First-principles data

At the r2SCAN level, an oxygen vacancy in an O-excess (1.1 nm⁻²) stack of amorphous SiO2 between Ru(0001) electrodes (2.0 Å from the outermost atomic plane of the electrode at interface 1, coordinated by 1 Ru and 1 Si, 10.5×10¹³ cm⁻²) (remark: one site in one model) shows a number of electrons transferred from the defect to the electrode (Bader) of 0.55 and a closest Si···Ru contact across the vacant site of 2.51 Å.

According to r2SCAN, interstitial oxygen in a stack of amorphous Ta2O5 sandwiched between TiN(001) electrodes with 5.2 more O atoms per nm² (1.8 Å from the outermost electrode layer at interface 1, areal density 8.6×10¹³ cm⁻²) (remark: one site in one model) has a number of electrons transferred from the defect to the electrode (Bader) of -1.13, a shortest bond distance from the O atom, to a neighboring Ti of 1.82 Å and a Bader charge of the O atom of -1.11 e.

According to LAK, Ti on Al's site in a stack of amorphous Al2O3 between Mo(110) electrodes with 6.2 more O per nm² (2.3 Å off the electrode's outermost plane at interface 1, site: 5 O, 8.9×10¹³ per cm²) (remark: one site in one model; includes another atom's leaving its site) has a number of electrons transferred from the defect to the electrode (Bader) of 0.26 and a Bader charge of the Ti atom of 1.99 e.

At the r2SCAN level, C in place of O in the a-HfO2 stack between TaN(001) electrodes (2.1 Å from the outermost atomic plane of the electrode at interface 1, coordinated by 3 Hf and 1 Ta, 8.0×10¹³ cm⁻²) (remark: one site in one model) shows a number of electrons transferred from the defect to the electrode (Bader) of 0.02, a shortest bond distance from the C atom, to a neighboring Ta of 2.06 Å and a Bader charge of the C atom of -1.86 e.

According to r2SCAN, F_i in W(001)/o-Hf0.5Zr0.5O2/W(001) (1.9 Å from the outermost electrode layer at interface 1, areal density 7.5×10¹³ cm⁻²) (remark: one site in one model) has a number of electrons transferred from the defect to the electrode (Bader) of -0.52, a shortest bond distance from the F atom, to a neighboring Hf of 2.09 Å and a Bader charge of the F atom of -0.83 e.

At the r2SCAN level, La on Hf's site in a stack of amorphous HfO2 and amorphous SiO2 between TiN(001) electrodes with 1.7 more O per nm² (11.2 Å from the electrode's outer plane at interface 2 (with the amorphous SiO2) and 0.3 Å from the boundary between the oxides, in the amorphous HfO2, at a site bonded to 6 O, 8.6×10¹³ per cm²) (remark: one site in one model) shows a number of electrons transferred from the defect to the electrode (Bader) of -0.51, a Bader charge of the La atom of 2.23 e and a shortest bond distance from the La atom, to a neighboring O of 2.22 Å.

According to r2SCAN, single missing O atom in a stack of amorphous HfO2 between two TiN(001) electrodes with 5.2 further O atoms per nm² (2.1 Å from the outermost atomic plane of the electrode at interface 2, coordinated by 2 Hf and 1 Ti, 8.6×10¹³ cm⁻²) (remark: one site in one model; includes another atom's leaving its site) has a number of electrons transferred from the defect to the electrode (Bader) of 0.80 and a shortest Hf···Hf distance across the vacancy site of 3.59 Å.

At the LAK level, an O vacancy in a stack of monoclinic ZrO2(010) between TiN(001) electrodes with 5.5 more O per nm² (4.4 Å from the electrode's outer plane at interface 1, in the monoclinic ZrO2, at a site bonded to 4 Zr, 9.2×10¹³ per cm²) (remark: one site in one model; only metastable here) shows a number of electrons transferred from the defect to the electrode (Bader) of 0.40.

According to HSE06, interstitial hydrogen in a stack of amorphous SiO2 sandwiched between Pt(111) electrodes (1.7 Å from the outermost electrode layer at interface 1, areal density 9.9×10¹³ cm⁻²) (remark: one site in one model; run without spin) has a number of electrons transferred from the defect to the electrode (Bader) of 0.04 and a Bader charge of the H atom of 0.05 e.

At the LAK level, interstitial fluorine in a stack of amorphous Al2O3 sandwiched between Ru(0001) electrodes (2.2 Å from the outermost electrode layer at interface 1, areal density 10.5×10¹³ cm⁻²) (remark: one site in one model) shows a number of electrons transferred from the defect to the electrode (Bader) of -0.65 and a Bader charge of the F atom of -0.87 e.

At the r2SCAN level, H on O's site in a stack of amorphous Al2O3 between TiN(001) electrodes with 5.2 more O per nm² (1.8 Å from the electrode's outer plane at interface 1, at a site bonded to 2 Al + 1 Ti, 8.6×10¹³ per cm²) (remark: one site in one model) shows a number of electrons transferred from the defect to the electrode (Bader) of 0.42, a shortest bond distance from the H atom, to a neighboring Al of 1.68 Å and a Bader charge of the H atom of -0.74 e.

According to HSE06, interstitial oxygen in a stack of amorphous SiO2 sandwiched between TaN(001) electrodes with 4.0 more O atoms per nm² (2.0 Å from the outermost electrode layer at interface 1, areal density 8.0×10¹³ cm⁻²) (remark: one site in one model) has a number of electrons transferred from the defect to the electrode (Bader) of -1.00 and a Bader charge of the O atom of -1.42 e.

According to PBEsol, the Cl_O substitution in the Mo(110)/amorphous SiO2/Mo(110) sandwich containing 1.8 extra O per nm² (2.0 Å from the outermost atomic plane of the electrode at interface 1, coordinated by 2 Mo and 1 Si, 8.9×10¹³ cm⁻²) (remark: one site in one model; the defect moves or rebonds away from this site; includes another atom's leaving its site) has a number of electrons transferred from the defect to the electrode (Bader) of -0.57 and a Bader charge of the Cl atom of -0.55 e.

At the LAK level, Si-for-Hf substitution in a monoclinic HfO2(010) stack with Pt(111) electrodes on both sides (in m-HfO2, 3.2 Å from the outermost atomic plane of the electrode at interface 1, coordinated by 7 O, 9.4×10¹³ cm⁻²) (remark: one site in one model; the defect moves or rebonds away from this site; run without spin) shows a number of electrons transferred from the defect to the electrode (Bader) of -0.11 and a Bader charge of the Si atom of 3.35 e.

According to r2SCAN, Si on Al's site in a stack of amorphous Al2O3 between W(110) electrodes with 6.2 more O per nm² (3.1 Å from the electrode's outer plane at interface 1, in the amorphous Al2O3, at a site bonded to 4 O, 8.8×10¹³ per cm²) (remark: one site in one model; unstable Bader basins) has a number of electrons transferred from the defect to the electrode (Bader) of 0.48 and a Bader charge of the Si atom of 3.33 e.

According to HSE06, N_O in an amorphous-Al2O3 stack between TaN(001) electrodes carrying 4.8×10¹⁴ additional O per cm² (2.1 Å from the outermost atomic plane of the electrode at interface 1, coordinated by 2 Al and 1 Ta, 8.0×10¹³ cm⁻²) (remark: one site in one model) has a number of electrons transferred from the defect to the electrode (Bader) of -0.21 and a Bader charge of the N atom of -1.71 e.

At the HSE06 level, interstitial hydrogen in a stack of amorphous HfO2 sandwiched between Ru(0001) electrodes (1.1 Å from the outermost electrode layer at interface 1, areal density 10.5×10¹³ cm⁻²) (remark: one site in one model; run without spin) shows a number of electrons transferred from the defect to the electrode (Bader) of -0.22 and a Bader charge of the H atom of -0.24 e.

According to LAK, Si in place of Zr in the TiN(111)/Hf0.5Zr0.5O2 (orthorhombic)/TiN(111) heterostructure with a surplus of 5.6 O per nm² (6.3×10¹³ defects/cm² in orthorhombic Hf0.5Zr0.5O2, on a site with 6 O neighbors, 3.2 Å from the electrode's surface plane at interface 2) (remark: one site in one model) has a number of electrons transferred from the defect to the electrode (Bader) of 0.02 and a Bader charge of the Si atom of 3.34 e.

At the HSE06 level, interstitial O in a stack of monoclinic HfO2(010) between W(110) electrodes with 5.6 more O per nm² (1.5 Å from the outermost electrode layer at interface 1, areal density 9.4×10¹³ cm⁻²) (remark: one site in one model) shows a number of electrons transferred from the defect to the electrode (Bader) of -1.04 and a Bader charge of the O atom of -1.25 e.

According to LAK, an O vacancy in a stack of monoclinic HfO2(001) sandwiched between TaC(001) electrodes (2.1 Å from the outermost atomic plane of the electrode at interface 2, coordinated by 2 Hf and 1 Ta, 7.5×10¹³ cm⁻²) (remark: one site in one model; includes another atom's leaving its site) has a number of electrons transferred from the defect to the electrode (Bader) of 1.41.

At the r2SCAN level, interstitial H in a stack of monoclinic HfO2(010) between Mo(110) electrodes with 5.6 more O per nm² (1.6 Å from the electrode's outer plane at interface 1, 9.4×10¹³ per cm²) (remark: one site in one model) shows a number of electrons transferred from the defect to the electrode (Bader) of -0.31, a shortest bond distance from the H atom, to a neighboring Mo of 1.81 Å and a Bader charge of the H atom of -0.50 e.

According to HSE06, interstitial O in a stack of amorphous SiO2 between TiN(001) electrodes with 1.7 more O per nm² (1.8 Å from the electrode's outer plane at interface 2, 8.6×10¹³ per cm²) (remark: one site in one model) has a number of electrons transferred from the defect to the electrode (Bader) of -1.28 and a Bader charge of the O atom of -1.45 e.

According to LAK, an O vacancy in a stack of amorphous Al2O3 between Pt(111) electrodes (3.2 Å from the electrode's outer plane at interface 1, in the amorphous Al2O3, at a site bonded to 3 Al, 9.9×10¹³ per cm²) (remark: one site in one model; the defect moves or rebonds away from this site; run without spin) has a number of electrons transferred from the defect to the electrode (Bader) of 1.29.